First-principles data

| formula | space group | case | theory | remark | ΔEf [eV] |
|---|---|---|---|---|---|
| Ru₈GeSi₇ | P4/mmm | neutral vacancy on the Si sublattice (VSi) (site 1 of 5), 32-atom cell, μi = μi(pure element) | DFT-PBEsol | - | 1.9 |
| CaMg2LaAg4 | R-3m | neutral Ag-on-Ca antisite, 32-atom cell, from the pure elements | DFT (LDA) | doubtful: it includes the strain energy of another functional's geometry | 1.2 |
| FeNaFr₂Cl₆ | Fm-3m | neutral vacancy on the Cl sublattice (VCl), 30-atom cell, μi = μi(pure element) | DFT-HSE06 | doubtful: it includes the strain energy of another functional's geometry | 1.4 |
| Sc3Se | P1 | neutral Sc vacancy (14-fold site), 32-atom cell, Sc-rich | DFT-PBEsol | doubtful: it relaxed to a cell whose proportions differ from the given one's by over 8% | 2.0 |
| PtCoCa₂N | P4/mmm | neutral Co antisite on the Pt site (CoPt), 30-atom cell, μi = μi(pure element) | GAM | doubtful: it includes the strain energy of another functional's geometry | 2.6 |
| Pb₄S₃Se | P-1 | neutral Se antisite on the S site (SeS) (site 2 of 4), 32-atom cell, μi = μi(pure element) | DFT (LDA) | doubtful: it includes the strain energy of another functional's geometry | 0.1 |
| ScPtPd2 | P4/mmm | neutral Pt-on-Pd antisite, 32-atom cell, from the pure elements | DFT-HSE06 | doubtful: it includes the strain energy of another functional's geometry | -0.2 |
| Zr₂Y₃N₄ | P-3m1 | neutral vacancy on the Zr sublattice (VZr), 36-atom cell, μi = μi(pure element) | DFT (LDA) | doubtful: it includes the strain energy of another functional's geometry | 5.6 |
| Al5As3Sb2 | R3m | neutral Al-on-Sb antisite (site 2 of 2), 40-atom cell, from the pure elements | DFT-PBEsol | doubtful | 2.0 |
| AgAlSe2 | P-4m2 | neutral Ag-on-Se antisite, 32-atom cell, from the pure elements | DFT-r2SCAN | - | 3.7 |
| La8PtPd5 | I-4 | neutral La vacancy (next to 2 Pd and 1 Pt), 28-atom cell, from the pure elements | DFT-HSE06 | doubtful: it includes the strain energy of another functional's geometry | 1.8 |
| IrAg₂CaF₈ | P2/m | neutral H in an interstitial position (Hᵢ), 36-atom cell, μi = μi(pure element) | DFT-r2SCAN | doubtful | 1.5 |